{"compound": "antiperovskite Ca3SnO(100) surface", "space_group": "Pm-3m, cubic", "method": "r2SCAN", "vacuum work function [eV]": 1.80}
{"compound": "CaHf2N2(0001) surface", "space_group": "R-3m, rhombohedral", "method": "r2SCAN", "vacuum work function [eV]": 3.39}
{"compound": "LiPt2Al(001) surface", "space_group": "P4/mmm, tetragonal", "method": "r2SCAN", "vacuum work function [eV]": 3.59}
{"compound": "Ca3IrN(131) surface", "space_group": "Cmcm, orthorhombic", "method": "r2SCAN", "vacuum work function [eV]": 2.48}
{"compound": "beta-molybdenum digermanide(101) surface", "method": "r2SCAN+rVV10", "vacuum work function [eV]": 5.00}
{"compound": "Ni2TiSn(111) surface", "space_group": "P4/mmm, tetragonal", "system": "spin polarisation off", "method": "r2SCAN", "vacuum work function [eV]": 4.23}
{"compound": "gamma-TiCu(001) surface", "method": "r2SCAN", "vacuum work function [eV]": 4.50}
{"compound": "Ho3Pt2(20-3) surface", "space_group": "C2/m, monoclinic", "method": "r2SCAN", "vacuum work function [eV]": 3.01}